r2SCAN+rVV10 on rescaled r2SCAN geometries gives H trapped at a vacancy of Zr in zirconium disilicide (Cmcm) (1 Si and 1 Zr around the hydrogen atom) (remark: not checked against measurements; it has a very soft mode at the vacancy, so its vibrations are rough) a binding energy of interstitial H to the vacancy (positive if they attract, with zero-point energy from r2SCAN) of 0.50 eV. harmonic transition-state theory on optB88-vdW//rev-vdW-DF2 predicts that the elementary step CHOH* + * → CH* + OH* on Ru(10-11) (remark: the same calculation in rev-vdW-DF2 missed its lab check on barriers) has a log10 of the forward rate constant in s⁻¹ (200 °C) of 11.0, a log10 of the forward rate constant in s⁻¹ (300 °C) of 11.4, a log10 of the forward rate constant in s⁻¹ (400 °C) of 11.6 and a log10 of the backward rate constant in s⁻¹ (300 °C, per site at unit coverages) of -4.2. optB88-vdW//r2SCAN+rVV10 predicts that the reaction [C4H7O]* + HfCl4 → Cl* + [C4H7O]HfCl3* at a full inhibitor layer of butanal (bound by butanal → C4H7O* + ½ H2; 5.9 per nm²), less one molecule per cell, on Mo(110) (clean surface) (slab cell with a surface area of 1.54 nm²) (remark: not checked against measurements; includes a rearrangement of the surface) has a reaction energy (from the separated reactants to the adsorbed products) of -0.50 eV. PBEsol gives NiOZr3 (Cmcm) (relaxed using the r2SCAN functional, a the shortest axis and b the longest) a mean Fermi velocity of 3.29 ×10⁵ m/s. scalar-relativistic CCSD(T) gives a neutral He atom interacting with a neutral Rb atom in vacuum (lowest-lying state found, measured from the free-atom dissociation limit) (remark: not checked against measurements) an interaction energy (2.2 Å apart) of 0.490 eV, an interaction energy (2.4 Å apart) of 0.291 eV, an interaction energy (2.6 Å apart) of 0.192 eV, an interaction energy (2.8 Å apart) of 0.138 eV, an interaction energy (3 Å apart) of 0.104 eV and an interaction energy (3.25 Å apart) of 0.075 eV. r²SCAN predicts that the O_3≡Si• center near the Si(110)/nitrided SiO2 interface (6.1 Å into the amorphous SiO2 from interface 1, total charge 0, reaction: Si• + H2 → Si-H + H) (remark: one path at one site in one model; the same calculation in HSE06 missed its lab check) has a forward barrier of 0.46 eV, a reverse barrier of 0.06 eV and a reaction energy (final less initial state) of 0.40 eV. scalar-relativistic MP2 gives a neutral Co atom interacting with a neutral Pb atom in vacuum (lowest-lying state found, measured from the free-atom dissociation limit) (remark: not checked against measurements) an interaction energy (0.8 Å apart) of 481.6 eV and an interaction energy (0.9 Å apart) of 297.5 eV. PBEsol + Boltzmann transport gives Al-terminated θ-CuAl2(100) under a thin melt-quenched SiO2 layer (39 overlayer atoms per nm² in a surface cell of 115 Å², substrate cut with the next (Al) layer 1.09 Å below its top layer, 2 samples averaged) (remark: the same calculation in r2SCAN missed its lab check on pure metals; a learned potential made the layer; the bare face reconstructs in this cell) a diffuseness 1 - p of electron scattering (share of drift momentum lost, 0 if specular) of 0.816, an added resistivity times thickness per surface of a thick film (averaged over current directions) of 11.54 μΩ cm nm, an added resistivity times thickness per surface of a thick film (current along [001]) of 10.12 μΩ cm nm and an added resistivity times thickness per surface of a thick film (current along [010]) of 12.95 μΩ cm nm. PBE0-D3(BJ)//ωB97X-D3(BJ) gives the vapor-phase ligand metathesis of TiI4 with Al(C2H5)3 giving Ti(C2H5)I3 and Al(C2H5)2I (remark: not checked against measurements) a transition-state enthalpy at 298 K (relative to the separated reactants, singlet path, step 1 of 2) of -21.3 kJ/mol. DD-r2SCAN predicts that As incorporated on the O sublattice in alpha-quartz silicon dioxide (P3_221) (total magnetic moment 1 μB for q = 0 and 0 μB for q = -1) (remark: a lower state was found; such values missed their lab check) has a relaxation energy (charge 0, from the geometry of charge -1) of 0.99 eV, a Huang Rhys factor (charge 0, from the geometry of charge -1) of 18, an effective phonon energy (charge 0, along the 0/-1 configuration coordinate) of 42 meV, a relaxation energy (charge -1, from the geometry of charge 0) of 0.99 eV, a Huang Rhys factor (charge -1, from the geometry of charge 0) of 18 and an effective phonon energy (charge -1, along the 0/-1 configuration coordinate) of 43 meV. LAK on r2SCAN geometries gives a Zn atom (bonded to 4 O; 2.29 Å from the defect) at interstitial H (charge -1; as H on metal; nearest metals In at 1.8 Å, Zn at 2.3 Å, Zn at 2.7 Å, Zn at 2.9 Å and Zn at 3.0 Å) in a-In-Zn-O (cation ratio In:Zn = 1:1) (remark: such values missed their lab check; a learned potential made the glass; usually not the lowest form at this charge; includes a lasting rearrangement of the glass) a quadrupole coupling C_Q of ⁶⁷Zn of 30.6 MHz. rev-vdW-DF2 predicts that one W atom on a free-standing trigonal-prismatic (1H) TaS2 monolayer missing one S atom from its upper face (relaxed adsorption geometry, approach from above) (remark: the same calculation in r2SCAN+rVV10 missed its lab check) has a height above the sheet's mid-plane of 1.85 Å. r2SCAN+rVV10 predicts that H2O adsorbed on a full inhibitor layer of acetic acid (bound by AcOH + OH* → C2H3O2* + H2O; 5.7 per nm²) on OH-covered wurtzite CoO(0001) (5.7 bridging OH/nm²) as a model for the native oxide on Co (slab cell with a surface area of 1.40 nm²) has a shortest distance from the molecule's H to the surface's O of 1.88 Å and a net Bader charge of the adsorbed molecule of -0.02 e. r2SCAN+rVV10 gives the band of the Al-N stretch of NH2 bonded to Al and Hf (one mode per cell) at the reacting site after the step N-H* + Hf(NEtMe)4 → N-Hf(NEtMe)3* + HNEtMe on AlN(10-10) with 1 ML NH2 atop surface Al and 1 ML H atop surface N (one per site) (A_cell = 0.9 nm²) (remark: the product may have lower forms) a mean length of the stretching bonds of 1.877 Å. ωB97X-D3(BJ) predicts that the gas-phase ligand exchange Cu(Me-amd) + BH3 → CuH + BH2N(C(CH3)(NCH3))(CH3) (Me-amd: N,N'-dimethylacetamidinate) has a reaction entropy at 298 K and 1 bar of -0.1 J/(mol K) and a zero-point contribution to the reaction enthalpy of 4.1 kJ/mol. transition-state theory with Eckart tunneling on ωB97M-V//ωB97X-D3(BJ) gives the gas-phase ligand exchange TiI4 + Si2H6 → TiHI3 + SiH3SiH2I (remark: not checked against measurements) a log10 of the rate constant in cm³ molecule⁻¹ s⁻¹ (100 °C, high-pressure limit) of -29.5, a log10 of the rate constant in cm³ molecule⁻¹ s⁻¹ (200 °C, high-pressure limit) of -26.3, a log10 of the rate constant in cm³ molecule⁻¹ s⁻¹ (300 °C, high-pressure limit) of -24.2 and a log10 of the rate constant in cm³ molecule⁻¹ s⁻¹ (400 °C, high-pressure limit) of -22.7. r2SCAN+rVV10 predicts that silicon dangling bond with two Si neighbors and one O neighbor, near the interface between Si(001) and Al2O3 (0.6 Å into the Si from interface 1, the upper (001) face of Si against Al2O3, total charge 0, reaction: Si-H + H′2 → Si-H′ + HH′) (remark: one path at one site in one model; the same calculation in HSE06 missed its lab check) has an energy of the initial state relative to the neutral passivated site alone and H2 in the gas of 0.02 eV, an energy of the transition state relative to the neutral passivated site alone and H2 in the gas of 2.10 eV and an energy of the final state relative to the neutral passivated site alone and H2 in the gas of 0.02 eV. scalar-relativistic LDA gives a neutral Se atom interacting with a neutral Xe atom in vacuum (lowest-lying state found, measured from the free-atom dissociation limit) (remark: not checked against measurements) an interaction energy (0.3 Å apart) of 10710.5 eV, an interaction energy (0.35 Å apart) of 7291.1 eV, an interaction energy (0.4 Å apart) of 5071.9 eV, an interaction energy (0.45 Å apart) of 3576.0 eV, an interaction energy (0.5 Å apart) of 2610.0 eV and an interaction energy (0.6 Å apart) of 1495.9 eV. DD-RSH-CAM predicts that Ir incorporated on the Ge sublattice in zinc blende Ge0.5Si0.5 has a highest stable charge of 1 e and a lowest stable charge of -1 e. PBE0-D3(BJ)/SMD//B3LYP-D4 predicts that the aqueous cleavage of the Si-O bond of Si(OH)3-OGa(OH)2(H2O) (a cluster model of a silicate of Ga) by HF with H3O⁺ (3 further explicit waters, etchant at 1 mol/L, its parts already together, associative path) (remark: this method missed its lab check; the metal has fewer neighbors than in many solids, so may react far more easily than its film; the metal may hold too few waters; forms with a further bridge, which can be much lower, were left out) has a Gibbs energy barrier at 25 °C (largest rise from the reactants or any minimum reached first) of 58.8 kJ/mol and a log10 of the Eyring rate per bond in s⁻¹ (25 °C, 1 mol/L of preassociated etchant) of 2.5. CCSD(T)//ωB97X-D3(BJ) predicts that the gas-phase ion-pair formation e⁻ + ZnEt2 → ZnEt⁻ + C2H5⁺ + e⁻ (remark: not checked against measurements) has a thermochemical threshold energy at 0 K of 10.19 eV. rev-vdW-DF2//r2SCAN+rVV10 predicts that the reaction [C4H7O2]* + Hf(NMe2)4 → NMe2* + [C4H7O2]Hf(NMe2)3 (Hf(NMe2)4 = tetrakis(dimethylamido)hafnium) at a full inhibitor layer of butanoic acid (bound by nPrCOOH + NH2* → C4H7O2* + NH3; 4.3 per nm²), less one molecule per cell, on NH2/NH-terminated amorphous Si3N4 (4.3 NH2/nm², 4.3 NH/nm²) (slab cell with a surface area of 1.16 nm²) (remark: not checked against measurements; a higher saddle may lie on the way; its edge-sharing tetrahedra may be unusually reactive; one patch of a glass that a learned potential made; the slab has a lower form) has a transition-state energy (relative to the separated reactants) of 2.40 eV and an activation barrier (from the adsorbed state) of 3.07 eV. PBEsol predicts that pseudomorphic Os on bare TaC(100) (remark: the same calculation in r2SCAN+rVV10 missed its lab check on wetting) has an energy per atom to add monolayer 1 from the unstrained bulk metal (negative if it wets) of 1.83 eV, an energy per atom to add monolayer 2 from the unstrained bulk metal of 0.53 eV, an energy per atom to add monolayer 3 from the unstrained bulk metal of 0.69 eV, a change in surface energy from the first monolayer, against the bulk metal of 2.96 J/m² and a binding energy per atom of the first monolayer against free atoms (positive if bound) of 7.63 eV. r2SCAN+rVV10 predicts that a top Zn atom (originally bonded to 4 Cl) carrying 1 N2H4 on (100)-oriented δ-ZnCl2 surface (A = 1.82 nm² per surface cell) has a Bader charge of the Zn atom of 1.21 e, a total Bader charge of the ligands of 0.15 e, an outward displacement of the Zn atom of 0.44 Å, a length of the Zn atom's shortest bond to the surface of 2.37 Å and a number of the Zn atom's remaining bonds to the surface of 4. PBEsol gives anatase-type TiO2 with Ti-site co-doping by 1 Sr and 2 Ta per 16 formula units (lowest-energy configuration found, relaxed to zero stress, space group C2, parent anatase axes with a ≤ b, single domain at 0 K and constant strain) (remark: the same calculation in r2SCAN+rVV10 missed its lab check) a mean static permittivity of 44.2, a static permittivity along a of 52.5, a static permittivity along b of 52.5 and a static permittivity along c of 27.6. HSE06-D3(BJ)//r2SCAN+rVV10 predicts that the reaction O-H* + AlMe3 → O-AlMe2* + CH4 (first ligand exchange) on hydroxylated alpha-Al2O3 (0001) surface with 15.3 bridging OH groups per square nanometre (lateral cell area of 1.37 nm²) (remark: not checked against measurements) has an adsorption energy before reaction (negative if bound) of -1.78 eV, a reaction energy (from the separated reactants to the separated products) of -2.60 eV, a reaction energy (from the separated reactants to the adsorbed products, before desorption) of -2.84 eV and a desorption energy of the gaseous product of 0.24 eV. scalar-relativistic MP2 predicts that a neutral Si atom interacting with a neutral Sr atom in vacuum (lowest-lying state found, measured from the free-atom dissociation limit) (remark: not checked against measurements) has an interaction energy (1.2 Å apart) of 52.26 eV, an interaction energy (1.3 Å apart) of 35.03 eV, an interaction energy (1.4 Å apart) of 23.61 eV, an interaction energy (1.5 Å apart) of 16.06 eV, an interaction energy (1.6 Å apart) of 11.03 eV and an interaction energy (1.8 Å apart) of 5.344 eV. HSE06 predicts that an O atom (bonded to 4 Hf at 2.11 to 2.52 Å; 2.5 Å from the defect's centre; 2.6 Å into the monoclinic HfO2 from the interface) at an O vacancy (charge 0; 1.5 Å into the monoclinic HfO2 from the interface) in a stack of monoclinic-phase (001) HfO2 on top of a-SiO2 (remark: one small model of the interface) has an intrinsic-atomic-orbital (IAO) charge of O (ground state) of -0.79 e. r²SCAN predicts that wurtzite GaN with Sc on 8.33% of the cation sites (stress-free, one quasi-random Ga44Sc4N48 cell, uniform polarization reversal through the layered hexagonal structure) (remark: not checked against measurements) has a switching barrier of 418.1 meV per formula unit and an energy of the reversed state relative to the start, with the dopants left in place of 0.0 meV per formula unit. HSE06 gives a Zr monovacancy in zircon (ZrSiO4) (charge +1, spin 1/2, about C1 symmetry, nucleus: O with 2 O at 1.42 to 1.43 Å, part of the defect, 2.97 Å from the atom with the most spin) (remark: the state is in doubt) a principal ¹⁷O hyperfine value (smallest in size) of -0.34 MHz, a principal ¹⁷O hyperfine value (middle in size) of 0.68 MHz, a principal ¹⁷O hyperfine value (largest in size) of 0.73 MHz and a core-polarization part of the isotropic ¹⁷O hyperfine coupling of 0.01 MHz. PBEsol ΔSCF on r2SCAN+rVV10 geometries predicts that an F atom (bonded to B, and to Al of the surface) of intact adsorbed BF3 on bare RuAl(110) (coverage 1.00 per nm²) (remark: its lab check passed, but had no case like this) has a core-level F 1s binding energy (from the Fermi level, calibrated to one measured line) of 685.88 eV. rev-vdW-DF2//r2SCAN+rVV10 gives the reaction In(NMe2)* + F* + Ga(NMe2)3(g) → In(NMe2)2* + GaF(NMe2)2(g) at a top In atom (originally bonded to 3 O and 3 F) on fluorinated bixbyite In2O3(111), with 3.4 F per nm² (1.78 nm² cell) (remark: not checked against measurements; a state may be metastable) a reaction energy of the ligand's uptake of 0.40 eV.